Ta-Mo compound Ta2Mo in No. 139, (110) face, 4.5 Å slab
functional: rMS-RPBEl
work function: 4.41 eV

Mg-Sc-Au compound MgSc2Au2 in No. 127, (100) face, 15.3 Å slab
functional: MS-B86bl
work function: 3.35 eV

Co-Cu-Al compound CoCu2Al in No. 12, (010) face, 6.7 Å slab
functional: hybrid DFT (HSE06)
work function: 4.15 eV

LaScCu4 in Cmmm, Fe substituting for Cu, 1 in 16
functional: hybrid DFT (HSE06)
density of states within about 0.4 eV of the Fermi level: 0.564 states/eV per atom
spin polarisation near the Fermi level: -2.34 %
net spin moment of the cell: 2.395 μB
largest spin moment on one atom: 3.095 μB